Calculated properties

crystal & space group & method & result \\
\hline
TaCo₂IrH & P4/mmm & r2SCAN with spin-orbit coupling, self-consistent & K (self-consistent r2SCAN+SOC) -1.65 MJ/m³; magnetocrystalline anisotropy energy (MAE) per magnetic atom from self-consistent r²SCAN calculations -0.276 meV \\
ReMnSi & Pnma & r2SCAN with spin-orbit coupling, self-consistent & K (self-consistent r2SCAN+SOC) 6.45 MJ/m³; magnetocrystalline anisotropy energy (MAE) per magnetic atom from self-consistent r²SCAN calculations 1.668 meV \\
WMnB & Pnma & r2SCAN with spin-orbit coupling, self-consistent & K (self-consistent r2SCAN+SOC) 1.69 MJ/m³; magnetocrystalline anisotropy energy (MAE) per magnetic atom from self-consistent r²SCAN calculations 0.337 meV \\
CaMn₄O₅ & R3̄m & r2SCAN with spin-orbit coupling, self-consistent & K (self-consistent r2SCAN+SOC) -1.52 MJ/m³; magnetocrystalline anisotropy energy (MAE) per magnetic atom from self-consistent r²SCAN calculations -0.271 meV \\
Rb₂NaCrF₆ & Fm3̄m & the calculation of magnetocrystalline anisotropy (cubic symmetry alone, to second order) & K (self-consistent r2SCAN+SOC) 0.00 MJ/m³; magnetocrystalline anisotropy energy (MAE) per magnetic atom from self-consistent r²SCAN calculations 0.000 meV; magnetocrystalline anisotropy field from self-consistent r2SCAN calculations 0.0 T; theoretical maximum BH product from self-consistent r2SCAN calculations 0 kJ/m³; self-consistent r2SCAN magnetic hardness parameter 0.00 \\
RbLiOs2O6 & P63/mmc & r2SCAN with spin-orbit coupling, self-consistent & K (self-consistent r2SCAN+SOC) -11.72 MJ/m³; magnetocrystalline anisotropy energy (MAE) per magnetic atom from self-consistent r²SCAN calculations -4.875 meV \\
ordered MnSb₀.₂₅As₀.₇₅ & P6̄m2 & r2SCAN with spin-orbit coupling, self-consistent & K (self-consistent r2SCAN+SOC) -0.67 MJ/m³; magnetocrystalline anisotropy energy (MAE) per magnetic atom from self-consistent r²SCAN calculations -0.154 meV \\
Cs2KFeF6 & Fm-3m & the calculation of magnetocrystalline anisotropy (cubic symmetry alone, to second order) & K (self-consistent r2SCAN+SOC) 0.00 MJ/m³; magnetocrystalline anisotropy energy (MAE) per magnetic atom from self-consistent r²SCAN calculations 0.000 meV; magnetocrystalline anisotropy field from self-consistent r2SCAN calculations 0.0 T; theoretical maximum BH product from self-consistent r2SCAN calculations 0 kJ/m³; self-consistent r2SCAN magnetic hardness parameter 0.00 \\
RbOsO₃ & P6₃/mmc & r2SCAN with spin-orbit coupling, self-consistent & K (self-consistent r2SCAN+SOC) -12.17 MJ/m³; magnetocrystalline anisotropy energy (MAE) per magnetic atom from self-consistent r²SCAN calculations -5.276 meV \\
ScMnBi2 & P-3m1 & r2SCAN with spin-orbit coupling, self-consistent & K (self-consistent r2SCAN+SOC) 1.58 MJ/m³; magnetocrystalline anisotropy energy (MAE) per magnetic atom from self-consistent r²SCAN calculations 1.021 meV \\
FeIr₃ & I4/mmm & r2SCAN with spin-orbit coupling, self-consistent & K (self-consistent r2SCAN+SOC) -12.91 MJ/m³; magnetocrystalline anisotropy energy (MAE) per magnetic atom from self-consistent r²SCAN calculations -4.444 meV \\
CsRuBr6 & R-3m & r2SCAN with spin-orbit coupling, self-consistent & K (self-consistent r2SCAN+SOC) 1.61 MJ/m³; magnetocrystalline anisotropy energy (MAE) per magnetic atom from self-consistent r²SCAN calculations 2.581 meV \\